First-principles data

AlB2N3 (space group P3m1), +0.5% uniaxial strain along [11-20] by HSE → calculated band gap 4.39 eV